Relaxed structures from a DFT study of N in place of O at the 180° domain wall on (010) in polar orthorhombic (Pca21) Hf0.5Zr0.5O2

They can include metastable forms and reference structures, such as a clean host or a free molecule. Learned potentials proposed many of the starting structures, and made any amorphous part.

The defect with the wall at one place (Hf36NO143Zr36, charge -1), relaxed in r2SCAN+rVV10:
216
Lattice="5.0963 5.1984 0 -5.0963 5.1984 0 -0.0008 0.0003 45.0841" pbc="T T T"
O 1.253 3.755 -0.001
O -1.275 4.049 0.017
O 3.821 4.049 0.017
O -3.865 6.265 0.015
O 1.232 6.265 0.015
O 1.253 8.953 -0.001
Hf 0.021 2.536 1.187
Zr -2.488 5.293 1.207
Zr 2.608 5.293 1.207
Hf 0.021 7.734 1.187
O -0.776 0.803 2.244
O 1.768 1.938 2.206
O -0.776 6.001 2.244
O 1.768 7.137 2.206
O -0.862 3.434 2.772
O -3.413 4.506 2.818
O 1.683 4.506 2.818
O -0.862 8.632 2.772
Zr -2.594 2.776 3.845
Zr 2.503 2.776 3.845
Hf -0.046 5.086 3.863
Hf -0.046 10.284 3.863
O -1.292 1.439 4.838
O -3.857 6.43 4.835
O 1.24 6.43 4.835
O -1.292 6.637 4.838
O 1.241 3.84 5.21
O -1.291 4.027 5.208
O 3.806 4.027 5.208
O 1.24 9.039 5.21
Hf -0.032 2.477 6.186
Zr -2.578 5.388 6.193
Zr 2.518 5.388 6.193
Hf -0.032 7.675 6.186
O 1.798 1.966 7.16
O -0.74 5.948 7.185
O 4.356 5.948 7.185
O 1.798 7.164 7.159
O -0.744 3.351 7.857
O -3.303 4.564 7.883
O 1.793 4.564 7.883
O -0.744 8.55 7.857
Zr -2.582 2.79 8.859
Zr 2.514 2.79 8.859
Hf -0.035 5.077 8.866
Hf -0.035 10.275 8.866
O -1.291 1.43 9.833
O -3.857 6.441 9.832
O 1.24 6.441 9.832
O -1.291 6.628 9.833
O 1.232 3.835 10.208
O -1.3 4.038 10.205
O 3.796 4.038 10.205
O 1.232 9.033 10.208
Hf -0.051 2.49 11.189
Zr -2.598 5.378 11.206
Zr 2.499 5.378 11.206
Hf -0.051 7.689 11.189
O 1.688 1.916 12.22
O 1.688 7.115 12.22
O -0.858 6.029 12.264
O 4.238 6.029 12.264
O -0.787 3.402 12.803
O -3.34 4.543 12.838
O 1.756 4.543 12.838
O -0.787 8.601 12.803
Zr -2.506 2.704 13.848
Zr 2.59 2.704 13.847
Hf 0.006 5.139 13.866
Hf 0.007 10.338 13.866
O -1.278 1.462 15.021
O 1.209 3.674 15.033
O -3.846 6.361 15.035
O 1.25 6.36 15.036
O -1.278 6.661 15.02
O 1.209 8.872 15.033
O -1.324 4.151 15.066
O 3.773 4.151 15.066
Hf -0.088 2.667 16.265
Zr -2.68 5.128 16.294
Zr 2.417 5.128 16.293
Hf -0.088 7.865 16.265
O -1.811 3.295 17.265
O 0.734 4.386 17.306
O -1.811 8.493 17.264
O 0.734 9.584 17.306
O 0.884 1.737 17.777
O -1.664 5.943 17.827
O 3.432 5.941 17.829
O 0.884 6.936 17.777
Hf 0.016 0.125 18.935
Hf 0.017 5.326 18.933
Zr -2.533 7.638 18.916
Zr 2.563 7.637 18.916
O 1.25 3.768 19.883
O -1.284 3.992 19.876
O 3.812 3.992 19.878
O 1.249 8.962 19.882
O -1.263 1.374 20.249
O -3.827 6.386 20.242
O 1.269 6.385 20.245
O -1.262 6.574 20.245
Hf -0.004 2.742 21.257
Zr -2.551 5.023 21.266
Zr 2.544 5.023 21.27
Hf -0.001 7.934 21.263
O -1.841 3.24 22.196
O 0.698 4.476 22.225
O -1.838 8.441 22.194
O 0.699 9.674 22.217
O 0.73 1.863 22.894
O -1.795 5.858 22.919
O 3.29 5.853 22.933
O 0.735 7.061 22.909
Hf 0.028 0.141 23.932
Hf 0.029 5.338 23.948
Zr -2.519 7.614 23.93
Zr 2.587 7.622 23.943
O 3.853 3.947 24.847
O -1.27 3.976 24.846
O 1.293 3.801 24.861
O 1.277 8.993 24.853
O -3.792 6.387 25.229
O -1.231 1.341 25.281
O 1.305 6.405 25.271
O -1.235 6.552 25.271
Zr 2.585 5.002 26.247
Hf 0.042 7.936 26.246
Hf 0.044 2.728 26.285
Zr -2.535 5.026 26.261
O -1.847 3.223 27.164
O 0.721 4.512 27.196
O -1.79 8.436 27.178
O 0.723 9.646 27.206
N 0.752 1.862 27.934
O -1.742 5.811 27.941
O 0.746 7.081 27.936
O 3.247 5.803 27.978
Hf 0.065 0.18 28.901
Hf 0.077 5.349 28.92
Zr -2.548 7.572 28.861
Zr 2.625 7.604 28.903
O 1.331 3.827 29.879
O -1.196 3.928 29.855
O 1.34 9.012 29.857
O -1.209 9.132 29.882
O -1.217 1.335 30.304
O 1.328 6.419 30.292
O -1.21 6.514 30.294
O -3.773 6.399 30.354
Hf 0.067 2.738 31.203
Zr -2.481 4.998 31.211
Zr 2.615 4.996 31.203
Hf 0.047 7.946 31.184
O -1.794 3.224 32.193
O -4.356 4.458 32.227
O 0.735 4.465 32.223
O -1.8 8.424 32.205
O 0.701 1.883 32.946
O 0.707 7.074 32.925
O -1.831 5.815 32.965
O 3.271 5.815 32.961
Hf 0.032 0.137 33.885
Hf 0.032 5.34 33.884
Zr -2.518 7.602 33.882
Zr 2.576 7.6 33.871
O 1.303 3.796 34.867
O -1.23 3.94 34.861
O 1.303 8.992 34.867
O -1.23 9.14 34.865
O -1.25 1.347 35.28
O -3.812 6.387 35.281
O 1.284 6.389 35.275
O -1.248 6.545 35.282
Hf 0.031 2.733 36.194
Zr -2.515 5.004 36.201
Zr 2.58 5.007 36.202
Hf 0.033 7.933 36.196
O -1.806 3.238 37.198
O -4.365 4.452 37.225
O 0.729 4.453 37.224
O -1.807 8.437 37.198
O 0.699 1.866 37.909
O -1.837 5.827 37.934
O 3.259 5.827 37.935
O 0.701 7.063 37.909
Hf 0.003 0.13 38.878
Hf 0.003 5.328 38.877
Zr -2.547 7.61 38.869
Zr 2.55 7.61 38.87
O 1.27 3.777 39.88
O -1.261 3.96 39.877
O 3.836 3.96 39.877
O 1.271 8.975 39.88
O -3.839 6.358 40.248
O 1.257 6.358 40.247
O -1.275 1.376 40.252
O -1.275 6.575 40.251
Hf 0.02 2.715 41.201
Zr -2.529 5.025 41.219
Zr 2.567 5.025 41.218
Hf 0.02 7.913 41.201
O -1.68 3.316 42.285
O -4.229 4.341 42.336
O 0.867 4.341 42.336
O -1.68 8.515 42.285
O 0.738 1.786 42.83
O 0.738 6.985 42.83
O -1.807 5.873 42.87
O 3.289 5.873 42.87
Zr 2.433 2.515 43.847
Zr 2.433 7.713 43.847
Hf -0.072 5.26 43.874
Hf 5.024 5.26 43.874
O -1.301 1.54 45.063
O -1.301 6.738 45.063

The defect with the wall at one place (Hf36NO143Zr36, charge -1), relaxed in r2SCAN+rVV10:
216
Lattice="5.0963 5.1984 0 -5.0963 5.1984 0 -0.0008 0.0003 45.0841" pbc="T T T"
O -3.822 6.248 0.02
O 1.274 6.248 0.02
Hf 0.033 2.537 1.224
Hf 0.033 7.735 1.223
Zr -2.47 5.271 1.253
Zr 2.627 5.271 1.253
O 1.755 1.906 2.219
O 1.753 7.103 2.22
O -0.791 0.821 2.262
O -0.791 6.019 2.261
O -0.953 3.472 2.724
O -0.953 8.67 2.725
O -3.502 4.454 2.776
O 1.596 4.455 2.778
Zr -2.627 2.766 3.873
Zr 2.471 2.765 3.875
Hf -0.079 5.078 3.891
Hf -0.08 10.273 3.892
O -1.312 1.437 4.832
O -3.875 6.409 4.827
O 1.222 6.411 4.832
O -1.31 6.636 4.833
O 1.198 3.832 5.201
O -1.333 4.013 5.196
O 3.763 4.013 5.199
O 1.198 9.027 5.2
Hf -0.06 2.461 6.211
Zr -2.609 5.379 6.225
Zr 2.487 5.382 6.227
Hf -0.058 7.658 6.219
O 1.79 1.97 7.133
O -0.755 5.915 7.164
O 4.344 5.917 7.163
O 1.783 7.162 7.153
O -0.799 3.333 7.854
O -3.362 4.544 7.882
O 1.741 4.55 7.889
O -0.805 8.528 7.862
Zr -2.643 2.796 8.909
Zr 2.434 2.783 8.894
Hf -0.111 5.048 8.897
Hf -0.114 10.245 8.89
O 1.155 1.258 9.737
O 1.162 6.467 9.802
O -1.358 6.584 9.787
O 3.727 6.569 9.806
O 1.153 3.881 10.221
O -1.368 3.982 10.213
O 3.715 3.979 10.236
O 1.146 9.067 10.239
Hf -0.063 2.431 11.213
Zr -2.661 5.438 11.211
Zr 2.431 5.394 11.19
Hf -0.118 7.651 11.184
N 1.786 1.974 12.11
O -0.714 5.892 12.14
O 1.767 7.184 12.12
O 4.288 5.902 12.168
O -0.777 3.321 12.891
O -3.32 4.549 12.93
O 1.784 4.618 12.935
O -0.719 8.508 12.908
Zr -2.64 2.79 13.841
Zr 2.453 2.769 13.799
Hf -0.084 5.05 13.861
Hf -0.075 10.259 13.857
O 1.175 1.243 14.846
O -1.351 1.396 14.817
O 1.177 6.464 14.815
O -1.35 6.581 14.809
O 1.181 3.859 15.24
O -1.346 3.988 15.244
O 3.777 4.014 15.252
O 1.198 9.048 15.251
Hf -0.091 7.662 16.147
Hf -0.082 2.459 16.156
Zr -2.629 5.388 16.163
Zr 2.466 5.384 16.151
O 1.769 7.163 17.145
O 1.775 1.969 17.151
O -0.765 5.931 17.17
O 4.326 5.936 17.18
O -0.744 3.323 17.881
O -3.305 4.576 17.909
O 1.792 4.576 17.903
O -0.742 8.518 17.883
Zr -2.615 2.789 18.825
Zr 2.484 2.794 18.831
Hf -0.065 5.06 18.836
Hf -0.067 10.257 18.839
O 1.196 1.255 19.813
O -1.337 1.403 19.816
O 1.197 6.453 19.812
O -1.336 6.6 19.814
O 1.212 3.851 20.227
O -1.32 4.007 20.224
O 3.776 4.007 20.227
O 1.213 9.046 20.228
Hf -0.068 2.463 21.148
Hf -0.068 7.661 21.148
Zr -2.615 5.387 21.153
Zr 2.481 5.389 21.156
O 1.772 1.959 22.145
O 1.771 7.157 22.146
O -0.765 5.94 22.171
O 4.331 5.941 22.172
O -0.74 3.33 22.858
O -3.299 4.567 22.884
O 1.797 4.567 22.884
O -0.74 8.528 22.858
Zr -2.591 2.784 23.823
Zr 2.505 2.784 23.823
Hf -0.045 5.066 23.831
Hf -0.045 10.264 23.831
O -1.312 1.418 24.827
O -3.877 6.435 24.825
O 1.219 6.435 24.825
O -1.312 6.616 24.827
O 1.23 3.821 25.201
O -1.302 4.034 25.197
O 3.794 4.034 25.197
O 1.23 9.019 25.201
Hf -0.063 2.48 26.153
Zr -2.611 5.368 26.171
Zr 2.486 5.368 26.171
Hf -0.063 7.678 26.154
O 1.647 1.885 27.228
O 1.647 7.084 27.228
O -0.9 6.044 27.277
O 4.196 6.044 27.277
O -0.784 3.403 27.783
O -3.335 4.526 27.823
O 1.762 4.526 27.823
O -0.784 8.601 27.783
Zr -2.486 2.682 28.804
Zr 2.61 2.683 28.804
Hf 0.021 5.13 28.828
Hf 0.021 10.33 28.828
O -1.298 1.44 30.029
O 1.244 3.657 30.014
O -3.867 6.347 30.047
O 1.23 6.347 30.046
O -1.299 6.638 30.03
O 1.244 8.856 30.014
O -1.287 4.129 30.05
O 3.809 4.129 30.051
Hf -0.075 2.66 31.225
Zr -2.661 5.102 31.245
Zr 2.434 5.102 31.246
Hf -0.075 7.859 31.225
O -1.821 3.257 32.241
O -1.821 8.456 32.242
O 0.724 4.393 32.279
O 0.724 9.591 32.279
O 0.814 1.759 32.803
O 3.364 5.891 32.85
O 0.814 6.957 32.803
O -1.732 5.891 32.85
Hf -0.006 0.11 33.901
Hf -0.006 5.308 33.901
Zr -2.555 7.619 33.884
Zr 2.541 7.619 33.883
O 1.238 3.757 34.873
O -1.294 3.966 34.87
O 3.802 3.966 34.87
O 1.238 8.955 34.873
O -1.293 1.357 35.243
O -3.858 6.368 35.242
O 1.238 6.368 35.242
O -1.293 6.555 35.244
Hf -0.022 2.72 36.225
Zr -2.572 5.006 36.233
Zr 2.524 5.006 36.232
Hf -0.022 7.918 36.225
O -1.852 3.23 37.195
O 0.685 4.448 37.22
O -1.853 8.429 37.195
O 0.685 9.646 37.221
O 0.692 1.845 37.892
O -1.846 5.832 37.918
O 3.251 5.833 37.917
O 0.692 7.043 37.892
Hf -0.018 0.12 38.905
Hf -0.018 5.319 38.905
Zr -2.568 7.606 38.899
Zr 2.528 7.606 38.899
O 1.235 3.768 39.869
O -1.295 3.955 39.868
O 3.801 3.955 39.867
O 1.235 8.966 39.869
O -1.285 1.363 40.243
O -3.85 6.359 40.241
O 1.247 6.359 40.241
O -1.285 6.561 40.243
Hf -0.004 2.708 41.228
Zr -2.553 5.019 41.247
Zr 2.543 5.018 41.247
Hf -0.004 7.907 41.228
O -1.748 3.28 42.253
O 0.798 4.372 42.298
O -1.748 8.478 42.253
O 0.798 9.57 42.298
O 0.733 1.798 42.84
O 0.733 6.996 42.84
O -1.81 5.854 42.876
O 3.287 5.854 42.876
Hf -0.059 0.062 43.907
Hf -0.059 5.26 43.907
Zr -2.644 7.695 43.889
Zr 2.452 7.695 43.889
O -1.259 1.528 45.071
O 1.219 3.738 45.054
O -1.309 4.04 45.07
O 3.787 4.04 45.07
O -1.259 6.727 45.07
O 1.219 8.936 45.054

The defect with the wall at one place (Hf36NO143Zr36, charge -1), relaxed in r2SCAN+rVV10:
216
Lattice="5.0963 5.1984 0 -5.0963 5.1984 0 -0.0008 0.0003 45.0841" pbc="T T T"
O -1.278 4.047 0.001
O 3.818 4.047 0
O -3.837 6.264 0.013
O 1.259 6.264 0.014
Hf 0.037 2.539 1.196
Zr -2.47 5.288 1.22
Zr 2.626 5.288 1.221
Hf 0.037 7.737 1.196
O -0.769 0.811 2.245
O 1.775 1.932 2.206
O -0.769 6.01 2.245
O 1.775 7.131 2.207
O -0.882 3.45 2.751
O -3.431 4.492 2.8
O 1.666 4.492 2.801
O -0.882 8.649 2.75
Zr -2.592 2.775 3.853
Zr 2.504 2.775 3.853
Hf -0.045 5.086 3.87
Hf -0.045 10.285 3.87
O -1.285 1.441 4.833
O -3.849 6.424 4.83
O 1.247 6.424 4.83
O -1.285 6.64 4.833
O 1.238 3.838 5.201
O -1.293 4.026 5.199
O 3.803 4.026 5.199
O 1.238 9.036 5.201
Hf -0.029 2.474 6.194
Zr -2.576 5.386 6.203
Zr 2.52 5.386 6.203
Hf -0.029 7.672 6.194
O 1.8 1.965 7.154
O -0.737 5.943 7.179
O 4.359 5.944 7.179
O 1.8 7.163 7.154
O -0.753 3.351 7.85
O -0.753 8.55 7.849
O -3.312 4.558 7.876
O 1.785 4.558 7.876
Zr -2.588 2.785 8.869
Zr 2.507 2.786 8.868
Hf -0.042 5.074 8.874
Hf -0.042 10.272 8.874
O -1.292 1.427 9.827
O -3.858 6.437 9.825
O 1.239 6.436 9.826
O -1.292 6.625 9.825
O 1.221 3.833 10.203
O -1.311 4.032 10.201
O 3.785 4.032 10.2
O 1.221 9.031 10.202
Hf -0.056 2.485 11.199
Zr -2.603 5.375 11.215
Zr 2.494 5.374 11.216
Hf -0.057 7.683 11.197
O 1.696 1.92 12.205
O -0.85 6.012 12.248
O 1.693 7.116 12.211
O 4.245 6.014 12.25
O -0.801 3.396 12.803
O -3.356 4.535 12.834
O 1.74 4.538 12.838
O -0.804 8.594 12.8
Zr -2.526 2.707 13.859
Zr 2.568 2.708 13.86
Hf -0.012 5.133 13.875
Hf -0.012 10.326 13.874
O -1.271 1.474 15.001
O 1.178 3.67 15.045
O -3.835 6.347 15.002
O 1.256 6.346 15.02
O -1.269 6.674 14.995
O 1.178 8.863 15.04
O -1.355 4.159 15.07
O 3.741 4.157 15.068
Hf -0.106 2.651 16.281
Zr -2.7 5.144 16.316
Zr 2.398 5.139 16.32
Hf -0.099 7.838 16.286
O -1.783 3.334 17.291
O 0.767 4.336 17.345
O -1.78 8.536 17.286
O 0.765 9.533 17.329
O 0.976 1.672 17.698
O 0.969 6.883 17.734
O -1.568 5.997 17.761
O 3.512 5.995 17.778
Hf 0.021 0.109 18.921
Hf 0.022 5.311 18.943
Zr -2.527 7.637 18.907
Zr 2.581 7.644 18.928
O 1.267 3.752 19.897
O -1.305 4.026 19.877
O 3.823 3.992 19.875
O 1.249 8.942 19.889
O -3.819 6.359 20.182
O 1.276 6.375 20.241
O -1.264 6.583 20.235
O -1.257 1.367 20.251
Hf 0.02 2.721 21.299
Zr -2.574 5.045 21.285
Zr 2.562 5.012 21.264
Hf 0.016 7.919 21.262
O -1.84 3.24 22.192
O 0.729 4.493 22.224
O -1.784 8.451 22.203
O 0.723 9.624 22.231
N 0.794 1.827 22.904
O -1.708 5.83 22.927
O 0.771 7.062 22.928
O 3.27 5.82 22.972
Hf 0.063 0.18 23.911
Hf 0.078 5.346 23.935
Zr -2.545 7.574 23.87
Zr 2.619 7.61 23.915
O 1.326 3.82 24.89
O -1.201 3.936 24.869
O 1.334 9.011 24.871
O -1.213 9.14 24.896
O -1.219 1.343 25.308
O 1.324 6.419 25.301
O -1.214 6.519 25.299
O -3.779 6.401 25.358
Hf 0.063 2.741 26.219
Zr -2.486 5.003 26.226
Zr 2.612 4.999 26.217
Hf 0.043 7.949 26.2
O -1.798 3.228 27.204
O -4.358 4.462 27.238
O 0.733 4.469 27.234
O -1.802 8.427 27.217
O 0.709 7.078 27.936
O 0.705 1.886 27.957
O -1.828 5.82 27.975
O 3.274 5.821 27.969
Hf 0.034 0.141 28.9
Hf 0.035 5.344 28.899
Zr -2.515 7.605 28.897
Zr 2.579 7.603 28.886
O 1.304 3.801 29.875
O -1.229 3.942 29.869
O 1.304 8.997 29.875
O -1.228 9.142 29.874
O -1.246 1.348 30.292
O -3.808 6.394 30.293
O 1.288 6.396 30.287
O -1.244 6.546 30.294
Hf 0.032 2.739 31.207
Zr -2.514 5.006 31.213
Zr 2.581 5.009 31.215
Hf 0.034 7.939 31.21
O -1.82 3.232 32.197
O -4.379 4.466 32.224
O 0.715 4.467 32.222
O -1.82 8.432 32.197
O 0.699 1.877 32.927
O 0.702 7.074 32.926
O -1.837 5.825 32.952
O 3.259 5.824 32.953
Hf 0.019 0.141 33.894
Hf 0.018 5.339 33.894
Zr -2.53 7.606 33.885
Zr 2.567 7.606 33.886
O 1.286 3.797 34.861
O -1.246 3.945 34.859
O 3.85 3.946 34.86
O 1.286 8.995 34.862
O -1.257 1.35 35.275
O -3.821 6.392 35.272
O 1.275 6.392 35.272
O -1.257 6.549 35.274
Hf 0.02 2.737 36.204
Zr -2.529 5.009 36.211
Zr 2.568 5.009 36.211
Hf 0.02 7.935 36.204
O -1.822 3.238 37.191
O 0.715 4.46 37.217
O -1.822 8.436 37.191
O 0.715 9.658 37.217
O 0.697 1.868 37.905
O -1.84 5.831 37.93
O 3.256 5.831 37.93
O 0.697 7.066 37.905
Hf 0.001 0.133 38.887
Hf 0.002 5.332 38.887
Zr -2.548 7.613 38.879
Zr 2.549 7.613 38.879
O 1.265 3.781 39.871
O -1.266 3.962 39.869
O 3.831 3.961 39.869
O 1.265 8.979 39.871
O -1.271 1.374 40.247
O -3.835 6.366 40.244
O 1.262 6.366 40.244
O -1.271 6.573 40.247
Hf 0.019 2.719 41.208
Zr -2.531 5.027 41.225
Zr 2.565 5.027 41.225
Hf 0.019 7.917 41.208
O -1.706 3.302 42.264
O -4.255 4.363 42.313
O 0.841 4.363 42.313
O -1.706 8.501 42.264
O 0.741 1.801 42.834
O 0.741 7 42.834
O -1.804 5.865 42.872
O 3.292 5.866 42.872
Hf -0.058 0.068 43.884
Zr 2.451 2.511 43.862
Hf -0.058 5.266 43.884
Zr 2.451 7.71 43.861
O -1.274 1.538 45.063
O 1.249 3.755 45.067
O -1.274 6.736 45.063
O 1.249 8.953 45.067

The defect with the wall at one place (Hf36NO143Zr36, charge -1), relaxed in r2SCAN+rVV10:
216
Lattice="5.0963 5.1984 0 -5.0963 5.1984 0 -0.0008 0.0003 45.0841" pbc="T T T"
O -1.289 4.044 0.006
O 3.807 4.044 0.006
O -3.855 6.263 0.015
O 1.241 6.263 0.015
Hf 0.029 2.53 1.197
Zr -2.484 5.287 1.218
Zr 2.612 5.287 1.218
Hf 0.029 7.728 1.197
O -0.77 0.793 2.246
O 1.774 1.928 2.209
O -0.77 5.992 2.246
O 1.774 7.126 2.209
O -0.866 3.432 2.767
O -3.415 4.488 2.814
O 1.681 4.488 2.814
O -0.866 8.63 2.767
Zr -2.584 2.764 3.856
Zr 2.513 2.764 3.856
Hf -0.038 5.075 3.872
Hf -0.038 10.273 3.872
O -1.275 1.427 4.837
O -3.839 6.415 4.833
O 1.258 6.415 4.833
O -1.275 6.625 4.837
O 1.252 3.83 5.21
O -1.279 4.01 5.209
O 3.817 4.01 5.209
O 1.252 9.028 5.21
Hf -0.011 2.458 6.194
Zr -2.559 5.376 6.203
Zr 2.537 5.376 6.203
Hf -0.011 7.656 6.195
O -0.704 0.722 7.177
O 1.832 1.958 7.152
O -0.704 5.921 7.177
O 1.832 7.156 7.152
O -0.718 3.33 7.863
O -3.276 4.548 7.889
O 1.82 4.548 7.889
O -0.718 8.529 7.862
Zr -2.563 2.776 8.872
Zr 2.533 2.776 8.871
Hf -0.017 5.051 8.877
Hf -0.016 10.25 8.877
O -1.267 1.396 9.812
O -3.83 6.434 9.809
O 1.266 6.434 9.809
O -1.267 6.595 9.811
O 1.254 3.839 10.22
O -1.278 3.991 10.219
O 3.818 3.991 10.218
O 1.254 9.037 10.22
Hf -0.007 2.447 11.19
Zr -2.556 5.376 11.2
Zr 2.541 5.376 11.199
Hf -0.008 7.645 11.188
O 1.844 1.956 12.137
O 1.841 7.152 12.139
O -0.695 0.715 12.164
O -0.694 5.912 12.163
O -0.7 3.322 12.855
O -3.259 4.543 12.879
O 1.837 4.544 12.88
O -0.702 8.52 12.853
Zr -2.547 2.765 13.868
Zr 2.55 2.767 13.87
Hf 0 5.05 13.873
Hf -0.003 10.246 13.873
O -1.249 1.399 14.815
O -3.814 6.418 14.805
O 1.285 6.417 14.815
O -1.246 6.598 14.813
O 1.263 3.82 15.2
O -1.268 4 15.199
O 3.827 4.001 15.199
O 1.263 9.014 15.196
Hf -0.004 2.457 16.191
Zr -2.553 5.357 16.206
Zr 2.543 5.358 16.215
Hf 0.001 7.651 16.198
O 1.785 1.913 17.161
O -0.767 5.96 17.219
O 4.33 5.968 17.22
O 1.781 7.106 17.191
O -0.727 3.357 17.814
O -3.297 4.494 17.824
O 1.802 4.505 17.842
O -0.738 8.563 17.801
Zr 2.599 2.709 18.85
Zr -2.477 2.72 18.875
Hf 0.031 5.088 18.879
Hf 0.042 10.279 18.859
O -3.704 6.319 19.861
O 1.373 6.323 19.939
O -1.154 6.693 19.928
O -1.159 1.467 19.974
O 1.239 3.676 20.104
O -1.314 4.138 20.093
O 3.799 4.116 20.098
O 1.229 8.88 20.098
Hf -0.001 2.565 21.333
Zr -2.647 5.239 21.326
Zr 2.508 5.208 21.296
Hf -0.037 7.765 21.305
N 1.242 1.46 22.536
O -3.857 4.066 22.541
O 1.237 4.16 22.538
O -1.238 6.236 22.514
O 1.244 6.709 22.537
O -1.3 8.814 22.527
O -1.288 3.613 22.551
O 3.744 6.229 22.596
Zr -2.595 7.738 23.744
Hf -5.047 5.229 23.752
Hf -0.008 5.205 23.795
Zr 2.547 7.756 23.787
O 1.248 3.683 24.971
O -1.286 4.114 24.985
O 3.834 4.141 24.993
O 1.261 8.886 24.981
O 1.122 6.324 25.131
O -1.414 6.656 25.134
O -1.428 1.492 25.182
O -3.993 6.318 25.2
Hf -0.082 2.712 26.223
Zr -2.646 5.081 26.234
Zr 2.465 5.083 26.212
Hf -0.104 7.92 26.198
O -1.862 8.483 27.238
O -1.848 3.297 27.254
O 0.687 4.442 27.267
O 0.687 9.631 27.282
O 0.705 1.846 27.887
O -1.832 5.891 27.91
O 3.265 5.884 27.908
O 0.706 7.04 27.86
Hf -0.043 0.146 28.89
Hf -0.041 5.345 28.881
Zr -2.593 7.641 28.88
Zr 2.498 7.637 28.871
O 1.222 3.802 29.885
O -1.31 3.98 29.882
O 3.785 3.979 29.881
O 1.222 8.997 29.888
O -1.333 1.379 30.275
O -3.894 6.401 30.276
O 1.199 6.4 30.267
O -1.331 6.578 30.275
Hf -0.048 2.751 31.208
Zr -2.594 5.031 31.213
Zr 2.499 5.033 31.213
Hf -0.047 7.948 31.21
O -1.885 3.255 32.205
O 0.651 4.477 32.229
O -1.886 8.454 32.203
O 0.651 9.675 32.23
O 0.642 1.888 32.922
O -1.893 5.844 32.947
O 3.203 5.843 32.948
O 0.645 7.084 32.92
Hf -0.042 0.154 33.893
Hf -0.042 5.352 33.893
Zr -2.591 7.621 33.883
Zr 2.507 7.621 33.884
O 1.229 3.809 34.866
O -1.303 3.96 34.864
O 3.793 3.96 34.864
O 1.229 9.007 34.866
O -1.316 1.365 35.276
O -3.879 6.403 35.273
O 1.217 6.403 35.272
O -1.316 6.564 35.275
Hf -0.033 2.748 36.205
Zr -2.583 5.023 36.211
Zr 2.514 5.023 36.21
Hf -0.033 7.946 36.205
O -1.869 3.252 37.196
O 0.668 4.469 37.221
O -1.87 8.45 37.196
O 0.668 9.667 37.221
O 0.653 1.879 37.907
O -1.883 5.841 37.933
O 3.213 5.841 37.933
O 0.653 7.077 37.907
Hf -0.04 0.143 38.887
Hf -0.04 5.342 38.887
Zr -2.588 7.622 38.879
Zr 2.508 7.622 38.879
O 1.229 3.789 39.876
O -1.302 3.97 39.874
O 3.795 3.97 39.874
O 1.229 8.988 39.876
O -3.872 6.372 40.247
O 1.224 6.372 40.247
O -1.308 1.385 40.251
O -1.308 6.583 40.251
Hf -0.012 2.724 41.21
Zr -2.563 5.036 41.226
Zr 2.533 5.036 41.226
Hf -0.012 7.923 41.21
O -1.729 3.313 42.272
O -4.278 4.366 42.319
O 0.818 4.366 42.319
O -1.729 8.511 42.272
O 0.719 1.807 42.837
O 0.719 7.005 42.837
O -1.825 5.872 42.875
O 3.271 5.872 42.875
Zr 2.432 2.513 43.863
Hf -0.081 5.269 43.885
Hf 5.015 5.269 43.885
Zr 2.432 7.711 43.863
O -1.293 1.537 45.069
O 1.239 3.756 45.079
O -1.293 6.735 45.069
O 1.239 8.954 45.079
